DFT results

compound & system & theory & remark & QCC C_Q for Zn-67 [MHz] \\
\hline
a-InGaZnO$_4$ at a low density of 5.24 g/cm³ & Zn atom (bonded to 4 O at 1.87 to 2.23 Å), pristine structure from quench run 7 & HSE06 on r²SCAN geometries & such values missed their lab check; a learned potential made the glass & -33.3 \\